{"compound": "NiAs-type ScTe", "space_group": "P63/mmc", "system": "spin-orbit: if heavy", "method": "the Boltzmann equation for a metal (r²SCAN, scaled by Ziman's formula, with PBEsol's spin-orbit correction)", "phonon-limited resistivity at 77 K by Ziman's formula in r2SCAN, with any correction for spin-orbit coupling [μΩ cm]": 7.31}
{"compound": "Ca2PbZr3O9", "space_group": "Pnma", "method": "r²SCAN", "volume [Å³/atom]": 13.3}
{"compound": "Ga2Te", "space_group": "P42/ncm", "method": "r²SCANh", "static dielectric constant": 13.5}
{"compound": "Zr2BP", "space_group": "P63/mmc", "method": "PBEsol", "volume [Å³/atom]": 16.3}
{"compound": "Ca3Zr4TaN8", "space_group": "R-3m", "method": "r²SCAN", "bulk modulus [GPa]": 208}
{"compound": "Ti2InC", "space_group": "R-3m", "system": "spin-orbit: if heavy", "method": "r²SCAN", "resistivity at 300 K of a square wire 8 nm wide in r2SCAN, with any correction for spin-orbit coupling [μΩ cm]": 20.7}
{"compound": "Na3TaSeS3", "space_group": "R3c", "method": "r²SCAN+rVV10", "remark": "without LO-TO splitting", "highest zone-center phonon frequency [cm-1]": 443}
{"compound": "cubic K2Sn2O3", "system": "wavelength: 580, thickness: 600, diameter: 10, bias: 0.5, gap: G0W0, bands: semilocal", "method": "a photodiode's simulation (drift-diffusion, with G0W0's gap and AMSET on r²SCAN's bands)", "remark": "for evenly absorbed light, since the calculation absorbs none", "photodiode bandwidth [GHz]": 14.15, "saturation current density [A/cm²]": 3214.5}
{"compound": "YTh2H6", "space_group": "Immm", "method": "PBEsol", "net magnetic moment [μB/atom]": 0.00}
{"compound": "Tl5SrTiVS8", "space_group": "P21212", "system": "(0 1 3) surface plane", "method": "r²SCAN+rVV10", "surface energy [J/m2]": 0.36}
{"compound": "Gd3LuGe4O14", "space_group": "R-3m", "system": "(11-20) surface", "method": "r²SCAN", "ionization energy [eV]": 5.79}
{"compound": "WSeS", "space_group": "P-6m2", "method": "r²SCAN+rVV10", "density [g/cm³]": 8.43, "energy above competing phases [meV/atom]": 14, "cohesive energy [eV/atom]": 5.46}
{"compound": "La4Ir2Sn3Ge2", "space_group": "C2/m", "method": "the Boltzmann equation for a metal (on r²SCAN's electron-phonon coupling, with PBEsol's spin-orbit correction)", "mean free path of electrons at 300 K in r2SCAN, with any correction for spin-orbit coupling [nm]": 1.5, "phonon-limited resistivity at 300 K in r2SCAN, with any correction for spin-orbit coupling [μΩ cm]": 214.25, "resistivity at 300 K of a square wire 8 nm wide in r2SCAN, with any correction for spin-orbit coupling [μΩ cm]": 139.4, "Drude lifetime of the electrons at 300 K in r2SCAN, with any correction for spin-orbit coupling [fs]": 3.8, "ratio of the highest to the lowest resistivity by direction": 5.93, "phonon-limited resistivity at 300 K along the best direction [μΩ cm]": 125.34}
{"compound": "CoBeP", "space_group": "Pnma", "method": "r²SCAN", "volume [Å³/atom]": 9.8}
{"compound": "TbScSe2", "space_group": "C2/m", "system": "(1 1 -2) surface plane", "method": "r²SCAN", "surface energy [J/m2]": 0.57}
{"compound": "W2TeS3", "space_group": "R3m", "method": "r²SCAN+rVV10", "bulk modulus [GPa]": 50}
{"compound": "Sr6PbFe4O10Br4Cl2", "space_group": "Pmm2", "method": "HSE06", "remark": "without spin-orbit coupling", "complexity factor of the holes in HSE06": 1.3, "hole mass in HSE06, in the lightest direction [mₑ]": 0.67, "least vertical distance from the holes' band to the next, near its edge, in HSE06 [eV]": 0.37, "assured complexity factor of the holes in HSE06": 1.3, "assured density-of-states mass of the holes in HSE06 [mₑ]": 1.63}
{"compound": "SrAg4Au", "space_group": "P-6m2", "method": "r²SCAN", "spin polarisation of the current, negative for the minority spin [%]": 0.00, "lowest plasma frequency of any direction [eV]": 5.31, "highest plasma frequency of any direction [eV]": 7.77, "resistivity times mean free path [10⁻¹⁶ Ω m²]": 12.7, "resistivity times mean free path, along the best axis [10⁻¹⁶ Ω m²]": 9.0, "resistivity times mean free path, along the worst axis [10⁻¹⁶ Ω m²]": 16.0}
{"compound": "NdTiTaO6", "space_group": "Pna21", "system": "temperature: 300", "method": "Boltzmann equation in r²SCAN", "mean lattice thermal conductivity in r2SCAN at 300 K [W/(m K)]": 5.01, "lattice thermal conductivity in its worst direction at 300 K by the Boltzmann equation in r2SCAN [W/(m K)]": 3.48, "ratio of the best direction's lattice thermal conductivity to the worst's at 300 K by the Boltzmann equation in r2SCAN": 1.98, "mean width of the phonons, as a share of their frequency, in r2SCAN at 300 K [%]": 2.2, "share of the lattice thermal conductivity that is tunnelling between modes at 300 K by the Boltzmann equation in r2SCAN [%]": 12.00}
{"compound": "Sb8Se9S3", "space_group": "P-1", "method": "r²SCAN+rVV10", "formation energy [eV/atom]": -0.29}
{"compound": "Ag3Cd5Ga9Te20", "space_group": "R3", "method": "r²SCAN+rVV10", "bulk modulus [GPa]": 23}
{"compound": "RbK3Hg4Sb4Te10Se2", "space_group": "Pm", "method": "DD-r²SCANH with spin-orbit coupling", "computed band gap [eV]": 1.54}
{"compound": "MnFeCo4", "space_group": "P3m1", "method": "r²SCAN", "computed band gap [eV]": 0.00}
{"compound": "MgTiTaN3", "space_group": "P-6m2", "method": "r²SCAN", "shear modulus [GPa]": 177, "Young's modulus [GPa]": 431}